Simulation summary

We ran LDA on ordered Sc0.5In0.25Ga0.25N (Cmmm) and found that its atomic volume is 10.9 Å3/atom.